DFT results

* Hf3ZnN (Cmcm, no. 63): r2SCAN+rVV10 ratio of the second-largest to the largest principal plasma energy 0.55, solar absorptance αs (flat surface) 49 %, luminous transmittance in daylight (10 nm film) 26 %, −ε1/ε2 at 633 nm 0.00, reflectance at 633 nm 49 %, ΔR between polarizations at 633 nm 2 points
* Pd5SbP (P4/mmm): r2SCAN ratio of the second-largest to the largest principal plasma energy 1, solar absorptance αs (flat surface) 42 %, luminous transmittance in daylight (10 nm film) 24 %, −ε1/ε2 at 633 nm 0.00, reflectance at 633 nm 52 %, ΔR between polarizations at 633 nm 0 points